Formula; Space group; Case; Method; Remark; Surface energy γ [J m-2]
intermetallic TaWMo (11-20) surface; P3m1; 6.8 Å film; rev-vdW-DF2; doubtful: it includes the strain energy of another functional's geometry; 3.38
magnesium tantalum nitride (MgTaN₂); P4/mmm; (110) surface, 10.9 Å film; LDA; doubtful: it includes the strain energy of another functional's geometry; 1.55
lead tin selenide (PbSnSe₂); R-3m; (11-20) surface, 8.5 Å film; PBE; doubtful: it includes the strain energy of another functional's geometry; 0.20
In₂BAs₃ (11-20) surface; P3m1; 6.1 Å film; PBEsol; doubtful: it includes the strain energy of another functional's geometry; 0.22
manganese nickel aluminum silicide (MnNiAlSi); F-43m; (110) surface, 8.0 Å film; PBEsol; doubtful: it includes the strain energy of another functional's geometry; 1.64
PdNiSi2; Pmn21; (100) surface, 6.8 Å film; PBE; -; 1.48
rock-salt yttrium nitride (001) surface; Fm-3m; 14.7 Å film; SevenNet-l3i5 (machine-learned potential); -; 0.92
Pd2Si; P-62m; (10-10) surface, 11.3 Å film; PBE; -; 1.40
rock-salt lead selenide (001) surface; Fm-3m; 12.3 Å film; WC; -; 0.23
zirconium ruthenium nitride (ZrRuN₂); R-3m; (11-20) surface, 8.3 Å film; PBE; -; 2.75
ordered RuP₀.₅As₀.₅ (010) surface; Pmn2₁; 5.6 Å film; SevenNet-0 (machine-learned potential); -; 1.22
titanium tantalum aluminum carbide (TiTaAlC); P-3m1; (11-20) surface, 7.7 Å film; r2SCAN; -; 2.80